Simulation summary

tetragonal PbTiO3 (210) grown on Ba2PbO4 (001) by r2SCAN+rVV10 → work of separation 1.74 J/m², shortest distance across 1.85 Å, interface dipole 2.49 eV